According to r²SCAN, an In atom (bonded to 6 O; 3.58 Å from the defect) at an O vacancy holding one H (charge +1; as H on metal; the missing O was bonded to 2 In and 1 Ga; nearest metals In at 2.0 Å, Ga at 2.0 Å, In at 2.1 Å, Ga at 3.0 Å and In at 3.5 Å) in amorphous InGaZnO4 of low density (5.24 g/cm³) (remark: not checked against measurements; a learned potential made the glass; without the cell's charged background, about 0.2 eV higher per unit of positive charge; with the core hole its sign may differ) has an initial-state In 1s binding-energy shift (relative to its element's mean in the defect-free film) of 0.12 eV and an initial-state In 1s binding-energy shift (relative to the same atom without the defect) of 0.09 eV.